Computed values

| Formula | Case | Method | Remark | Bond dissociation energy at 0 K [eV] |
|---|---|---|---|---|
| gas-phase dissociation AsH(NMe2) → As(NMe2) + H | - | PBE0-D3(BJ)//ωB97X-D3(BJ) | not checked against measurements; a ground state's spin is unsure | 2.85 |
| gas-phase dissociation RhCp(NMe3) → RhCp + NMe3 | - | ωB97M-V//ωB97X-D3(BJ) | not checked against measurements | 1.10 |
| gas-phase dissociation (CF3)2C=CH2 → CF3CCH2 + CF3 | parent molecule: hexafluoroisobutene | PBE0-D3(BJ)//ωB97X-D3(BJ) | not checked against measurements | 4.32 |
| the gas-phase dissociation IrCp(NCMe) → IrCp + MeCN | NCMe: acetonitrile | ωB97M-V//ωB97X-D3(BJ) | not checked against measurements | 1.68 |
| FeI(CO)₂ → Fe(CO)₂ + I (gas phase) | - | r²SCAN-D4//ωB97X-D3(BJ) | not checked against measurements | 3.18 |
| Ni(CO)₃(N₂) → Ni(CO)₂(N₂) + CO (gas phase) | - | PBE0-D3(BJ)//ωB97X-D3(BJ) | not checked against measurements | 1.09 |
| gas-phase dissociation RuMe2 → RuMe + CH3 | - | PBE0-D3(BJ)//ωB97X-D3(BJ) | not checked against measurements | 2.28 |
| gas-phase dissociation TiCp(NMe2)3 → TiCp(NMe2)2 + NMe2 | - | B2GP-PLYP-D3(BJ)//ωB97X-D3(BJ) | not checked against measurements | 3.08 |
| the gas-phase dissociation TaF5(py) → TaF4(py) + F | py: pyridine | PBE0-D3(BJ)//ωB97X-D3(BJ) | not checked against measurements | 6.15 |
| gas-phase dissociation dmp → (CH3)2NCH2CHCH2 + H | parent molecule: 3-dimethylaminopropyl radical | r²SCAN-D4//ωB97X-D3(BJ) | not checked against measurements | 1.60 |
| the gas-phase dissociation AlMe2(OH) → AlMe2 + OH | - | r²SCAN-D4//ωB97X-D3(BJ) | not checked against measurements | 5.42 |
| GeClI₃ → GeI₃ + Cl (gas phase) | - | PBE0-D3(BJ)//ωB97X-D3(BJ) | not checked against measurements | 3.43 |
| gas-phase dissociation InH2(NHMe) → InH(NHMe) + H | - | ωB97M-V//ωB97X-D3(BJ) | not checked against measurements | 3.10 |
| Te(SiH₃)Cl → TeCl + SiH₃ (gas phase) | - | PBE0-D3(BJ)//ωB97X-D3(BJ) | not checked against measurements | 2.50 |
| gas-phase dissociation TaCl3(NEtMe) → TaCl2(NEtMe) + Cl | - | ωB97M-V//ωB97X-D3(BJ) | not checked against measurements; a ground state's spin is unsure; spin-contaminated | 4.61 |
| gas-phase dissociation 1-C4H8 → CH3CH2CHCH + H | parent molecule: 1-butene | CCSD(T)//ωB97X-D3(BJ) | not checked against measurements | 4.71 |